First-principles data

At the BEEF-vdW level, a S atom occupying a P lattice site in BaSrPd2P2 (space group P-3m1, No. 164) (sublattice concentration 1/8) (remark: doubtful) shows a density of states within about 0.4 eV of the Fermi level of 0.510 states/eV per atom.

According to r2SCAN+D3(BJ), YZr5Ti6Ir6 (space group P-1, No. 2) (two solute atoms near each other) has a density of states within about 0.4 eV of the Fermi level of 0.736 states/eV per atom.

At the r²SCAN level, Ru substituting for Zr (6-fold site) in hexagonal ZrO (space group P-62m) (1 in 18) shows a density of states within about 0.4 eV of the Fermi level of 0.204 states/eV per atom.

According to HSE06, a neutral Zr-on-Ta antisite (site 1 of 3) in ZrTa5Mo6 (space group C2/m, No. 12) (24-site supercell) has a density of states within about 0.4 eV of the Fermi level of 0.863 states/eV per atom.

According to PBEsol, a Nb atom occupying a Mo lattice site in ordered TaW0.5Mo0.5 (space group F-43m, No. 216) (sublattice concentration 1/8) has a density of states within about 0.4 eV of the Fermi level of 0.749 states/eV per atom.

According to MS-B86bl, TiPt4S3Se7 (space group Cm) has a density of states within about 0.4 eV of the Fermi level of 0.138 states/eV per atom.

According to PBEsol, a neutral Zn vacancy (site 2 of 3) in PtZn3 (space group C2/m) (32-atom cell) has a density of states within about 0.4 eV of the Fermi level of 0.307 states/eV per atom.

According to PBEsol, a Ge atom occupying an Au lattice site in delta-AuSn (sublattice concentration 1/16) has a density of states within about 0.4 eV of the Fermi level of 0.362 states/eV per atom.

According to PBEsol, a neutral missing Ti atom (5-fold site) in Ti4N3 (space group I4/mmm, No. 139) (35-site supercell) has a density of states within about 0.4 eV of the Fermi level of 0.565 states/eV per atom.

At the HSE12s level, anti-ThCr2Si2-type La2BiO2 shows a density of states within about 0.4 eV of the Fermi level of 0.147 states/eV per atom.

According to HSE06, a Hf atom occupying a Sc lattice site (10-fold site) in Sc3FeSi3 (space group C2/m, No. 12) (sublattice concentration 1/18) has a density of states within about 0.4 eV of the Fermi level of 0.396 states/eV per atom.

At the r²SCAN level, the neutral O interstitial in RuPt (space group P4/mmm, No. 123) (32-site supercell) shows a density of states within about 0.4 eV of the Fermi level of 1.298 states/eV per atom.